{"compound": "amorphous InGaZnO4", "system": "O atom (bonded to 4 In; 3.55 Å from the defect) at an O vacancy (charge 0; the missing O was bonded to 2 In and 2 Zn; nearest metals In at 1.7 Å, Zn at 1.8 Å, In at 2.4 Å, Ga at 3.0 Å and Zn at 3.5 Å)", "method": "r2SCAN", "remark": "such values missed their lab check; a learned potential made the glass; includes a lasting rearrangement of the glass", "electric quadrupole coupling constant C_Q of the O-17 nucleus [MHz]": -2.47, "EFG asymmetry parameter η": 0.73}